Calculated properties

According to r2SCAN on r2SCAN+rVV10 geometries, a surface O atom (bonded to H and Si, and to Y of the adsorbate; 0.1 Å above the adsorbate-free surface's top heavy atom) beside intact adsorbed YCp3 on α-cristobalite SiO2(101) with 4.9 single silanols per nm² (coverage 0.61 per nm²) has a ground-state partial charge on O from Bader analysis of -1.50 e and a Q_Bader of O (final state, incl. core-hole charge) of -1.07 e.

At the r2SCAN on r2SCAN+rVV10 geometries level, a surface O atom (bonded to H and 2 Al, and to Ga of the adsorbate; donating 2 H bonds to O; 0.1 Å above the adsorbate-free surface's top heavy atom) beside the adsorbed product of the step O-H* + GaMe3 → O-GaMe2* + CH4 on (0001)-oriented α-Al2O3 with its surface hydroxylated to 15.3 bridging OH per nm² (θ = 0.73 nm⁻²) (remark: the product may have lower forms) shows a ground-state partial charge on O from Bader analysis of -1.49 e and a Q_Bader of O (final state, incl. core-hole charge) of -0.92 e.

According to r2SCAN on r2SCAN+rVV10 geometries, a surface O atom (bonded to Hf, and to Hf of the adsorbate; accepting an H bond from O; level with the adsorbate-free surface's top heavy atom) beside the adsorbed product of the step O-H* + HfCp(NMe2)3 → O-Hf(C5H5)(NMe2)2* + HNMe2 on hydroxylated (-111) surface of monoclinic HfO2 with 2.3 terminal and 2.3 bridging OH groups per nm² (θ = 0.76 nm⁻²) (remark: the product may have lower forms) has a ground-state partial charge on O from Bader analysis of -1.24 e and a Q_Bader of O (final state, incl. core-hole charge) of -0.76 e.